Calculated properties

CsLi2Sb [Pmmn] was studied in r2SCAN+SOC, where its valence spin splitting equals 0.00 meV, its valence spin splitting coefficient α equals 0.00 eV Å, its conduction spin splitting equals 0.00 meV and its conduction spin splitting coefficient α equals 0.00 eV Å.
AlW2B [P6_3/mmc] was studied in DFT (r2SCAN), where its interband ε2 (3 eV) equals 14 and its interband ε2 (5 eV) equals 15.
GaPdMgSc [F-43m] was studied in DFT (r2SCAN), where its absorption of a small sphere in water (400 to 700 nm) equals 24 μm²/μm³ and its absorption of a small sphere in water (700 to 1350 nm) equals 5.2 μm²/μm³.
Within DFT (r2SCAN), YK2Cs3F9 [P-3m1] is found to have a nearest neighbours (Y–F) of 2.16 Å, a nearest neighbours (K–F) of 2.50 Å and a nearest neighbours (Cs–F) of 3.33 Å.
Within DFT (r2SCAN), W2As3 [C2/m] is found to have a bulk modulus of 144 GPa.
Within r2SCAN+rVV10, La7OsCl12 [R-3] is found to have a mean Bader charge (La) of 1.69 e, a mean Bader charge (Os) of -2.51 e and a mean Bader charge (Cl) of -0.78 e.
AlBiSr2Se5 [Cmc2_1] was studied in r2SCAN+rVV10, where its energy above hull equals 3 meV/atom, its cohesive energy equals 4.12 eV/atom, its density equals 5.45 g/cm³ and its formation energy with spin-orbit coupling equals -1.455 eV/atom.
Within r2SCAN shifted to the HSE06 gap, Mo2BaTl2O8 [R-3m] is found to have a refractive index at long wavelengths of 2.06, an electronic permittivity of 4.24, a refractive index at 589 nm of 2.12, a birefringence at long wavelengths of 0.010, a birefringence at 589 nm of 0.016 and a Abbe number of 25.